Calculated properties

We ran r2SCAN meta-GGA on Fr₂TlGdF₆ (francium thallium gadolinium fluoride) [Fm-3m] and found that its magnetization M is 0.70 μB per atom.
When La2IrAgGe4 [Amm2] is calculated with r2SCAN meta-GGA, the imaginary part of the dielectric constant due to interband transitions at 3 eV is 13 and the imaginary part of the dielectric constant due to interband transitions at 5 eV is 9.5.